Simulation summary

Formula  Space group  Case  Method  Remark  Change in the work function from the clean surface's [eV]
Ru  P6<sub>3</sub>/mmc, #194  B adatom on the (0001) surface, unreconstructed, with the A step (close-packed, with a square microfacet), on the vicinal (01-19) surface with terraces 10.5 Å wide on average, between A and B steps in turn, one B per 8.1 Å of step, with B in the terrace's middle, in an hcp hollow, bonded to 3 Ru of the terrace  DFT (PBEsol)  converged only to about 0.04 eV  0.06
Mo  Im-3m, #229  Sb impurity on the (110) surface, (5 4 -1) vicinal slab, no reconstruction, steps ∥ [1-11], terraces 11.5 Å across, 1 Sb/8.1 Å of step, Sb-for-Mo substitution at the step edge  DFT (PBEsol)  converged only to about 0.04 eV  0.01